- SiO2(101) (α-cristobalite, 4.9 single silanols/nm²), band of the bend of OH bonded to Sn (the lower in wavenumber of 2 such; 2 modes per cell) at the reacting site before the step Sn-O-H* + HfCl4 → Sn-O-HfCl3* + HCl (earlier: SnCl4 binds at O-H and loses Cl as HCl, then H2O replaces the grafted group's Cl with OH, releasing HCl (three times)), simulation cell of 1.6 nm²: r2SCAN+rVV10 (remark: not checked against measurements) surface-normal component of the infrared intensity per cell 27 km/mol